Simulation summary

reduced-density amorphous InGaZnO₄ (ρ = 4.75 g cm⁻³), nearest metal to an H on metal at an O vacancy holding one H (charge +1) | HSE06 ΔSCF on r²SCAN geometries (remark: not checked against measurements; a learned potential made the glass; some sites include a lasting rearrangement of the glass) | 1σ of the Ga 2p CLS (N = 13 sites with Ga as that atom): 0.33 eV
amorphous Ga-Zn oxide (Ga:Zn = 1:5), metal atom (of those within 4 Å) whose 1s level changes most at interstitial H (charge +1) | LAK ΔSCF on r²SCAN geometries (remark: not checked against measurements; a learned potential made the glass; some sites include a lasting rearrangement of the glass) | 1σ of the Ga 2p CLS (N = 6 sites with Ga as that atom): 0.35 eV | 1σ of the Zn 2p CLS (N = 22 sites with Zn as that atom): 0.38 eV